{"formula": "wurtzite SnC(10-10) surface", "case": "9.2 Å film, hydrogen-capped", "xc": "GGA-PBEsol", "CBM depth below vacuum [eV]": 2.61}